DFT results

TiCoNiGa (F$\bar{4}$3m) by r2SCAN -> ⟨V$_{Bader}$⟩(Ti) 9.4 Å3, ⟨V$_{Bader}$⟩(Co) 13.5 Å3, ⟨V$_{Bader}$⟩(Ni) 13.8 Å3, ⟨V$_{Bader}$⟩(Ga) 13.3 Å3
Ag2Au2Zn7 (Imm2) by r2SCAN -> ⟨V$_{Bader}$⟩(Ag) 17.6 Å3, ⟨V$_{Bader}$⟩(Au) 21.4 Å3, ⟨V$_{Bader}$⟩(Zn) 13.5 Å3
FeRhPt$_6$ (P4/mmm) by r2SCAN -> ⟨V$_{Bader}$⟩(Fe) 9.6 Å3, ⟨V$_{Bader}$⟩(Rh) 13.4 Å3, ⟨V$_{Bader}$⟩(Pt) 16.0 Å3
Ca$_2$Cu$_2$Au (C2/m) by r2SCAN -> ⟨V$_{Bader}$⟩(Ca) 15.0 Å3, ⟨V$_{Bader}$⟩(Cu) 24.4 Å3, ⟨V$_{Bader}$⟩(Au) 29.5 Å3
In$_2$Se$_3$ (R$\bar{3}$c) by r²SCAN+rVV10 -> ⟨V$_{Bader}$⟩(In) 17.4 Å3, ⟨V$_{Bader}$⟩(Se) 30.9 Å3
Cs$_3$CeY$_2$Se$_6$ (C2/m) by r²SCAN+rVV10 -> ⟨V$_{Bader}$⟩(Cs) 37.4 Å3, ⟨V$_{Bader}$⟩(Ce) 21.4 Å3, ⟨V$_{Bader}$⟩(Y) 15.6 Å3, ⟨V$_{Bader}$⟩(Se) 38.5 Å3
Y$_3$Pt$_4$Ge$_{13}$ (R3c) by r2SCAN -> ⟨V$_{Bader}$⟩(Y) 15.1 Å3, ⟨V$_{Bader}$⟩(Pt) 22.1 Å3, ⟨V$_{Bader}$⟩(Ge) 18.2 Å3
Hf$_2$RuIr (Cmcm) by r2SCAN -> ⟨V$_{Bader}$⟩(Hf) 12.8 Å3, ⟨V$_{Bader}$⟩(Ru) 20.2 Å3, ⟨V$_{Bader}$⟩(Ir) 24.1 Å3
AgCdAsTe$_3$ (Cc) by r²SCAN+rVV10 -> ⟨V$_{Bader}$⟩(Ag) 23.2 Å3, ⟨V$_{Bader}$⟩(Cd) 23.2 Å3, ⟨V$_{Bader}$⟩(As) 23.9 Å3, ⟨V$_{Bader}$⟩(Te) 35.4 Å3
RbLiCoO3 (Cmcm) by r²SCAN+U -> ⟨V$_{Bader}$⟩(Rb) 21.1 Å3, ⟨V$_{Bader}$⟩(Li) 3.3 Å3, ⟨V$_{Bader}$⟩(Co) 7.8 Å3, ⟨V$_{Bader}$⟩(O) 14.2 Å3
Y$_8$As$_3$Te$_4$Se (R$\bar{3}$m) by r²SCAN+rVV10 -> ⟨V$_{Bader}$⟩(Y) 16.4 Å3, ⟨V$_{Bader}$⟩(As) 33.8 Å3, ⟨V$_{Bader}$⟩(Te) 40.1 Å3, ⟨V$_{Bader}$⟩(Se) 32.3 Å3
Fe$_6$CoRh$_5$ (Immm) by r2SCAN -> ⟨V$_{Bader}$⟩(Fe) 10.4 Å3, ⟨V$_{Bader}$⟩(Co) 12.3 Å3, ⟨V$_{Bader}$⟩(Rh) 16.5 Å3
KNb3O8 (Cmcm) by r2SCAN -> ⟨V$_{Bader}$⟩(K) 20.9 Å3, ⟨V$_{Bader}$⟩(Nb) 9.7 Å3, ⟨V$_{Bader}$⟩(O) 16.0 Å3
MnCl$_2$ (P$\bar{3}$m1) by r²SCAN+U+rVV10 -> ⟨V$_{Bader}$⟩(Mn) 11.2 Å3, ⟨V$_{Bader}$⟩(Cl) 28.6 Å3
Na6TeO6 (R-3) by r2SCAN -> ⟨V$_{Bader}$⟩(Na) 8.8 Å3, ⟨V$_{Bader}$⟩(Te) 9.0 Å3, ⟨V$_{Bader}$⟩(O) 17.4 Å3
CuAu$_5$ (P$\bar{6}$2m) by r2SCAN -> ⟨V$_{Bader}$⟩(Cu) 11.7 Å3, ⟨V$_{Bader}$⟩(Au) 17.7 Å3